Calculated properties

formula, system, functional, remark, change in the ferromagnetic slab's spin moment on coating [μB per molecule]
pristine Ni(111), "ordered monolayer of the carboxylic acid C12H24O3 (R-COOH → RCOO* + ½ H2, R = 11-hydroxyundecyl), coverage 3.85 molecules nm⁻², 1 per surface cell", BEEF-vdW on rev-vdW-DF2 geometries, not checked against measurements; uncertain by about 0.2 μB, 0.1